Simulation summary

compound	case	method	remark	result
Th solute at the Σ9(221)[1-10] STGB in fcc Ir	on an Ir site at a distance of 1.7 Å from the grain boundary plane, 1 solute atom per 0.89 nm² of boundary	r²SCAN	this method missed its lab check	impurity segregation energy with respect to the substitutional position in bulk Ir (negative = attractive) -1.31 eV
cobalt at the coincidence-lattice interface of iridium (111) with the oxygen-terminated (0001) face of α-quartz SiO2	most stable interstitial site, 0.83 nm² per solute atom, 13:4 coincidence of surface unit cells, 13.9° in-plane rotation, strain in SiO2 of -0.4% and -0.4%	r²SCAN	not checked against measurements; an idealized interface, with no sites tried inside the SiO2; the partner has distorted	impurity segregation energy with respect to the substitutional position in bulk Ir (negative = attractive) -0.85 eV
phosphorus at the coincidence-lattice interface of iridium (111) with the tantalum-terminated (0001) face of WC-type TaN	solute substitution for Ir at a distance of 3.4 Å from the interface plane, one solute per 1.02 nm², 16:13 surface-cell coincidence, 13.9° rotation, strain on TaN 2.7% and 2.7%	r²SCAN	not checked against measurements; an idealized interface, with no sites tried inside the TaN	impurity segregation energy with respect to the substitutional position in bulk Ir (negative = attractive) -0.50 eV
silicon at the coincidence-lattice interface of iridium (111) with the nitrogen-terminated (111) face of TiN	area per solute 1.02 nm², supercell with 16:13 surface cells, rotation angle 13.9°, in-plane strains in TiN of 0.8% and 0.8%	r²SCAN	not checked against measurements; an idealized interface, with no sites tried inside the TiN	E_seg at the most favorable segregation site, relative to a substitutional site in bulk Ir (negative if bound) -1.42 eV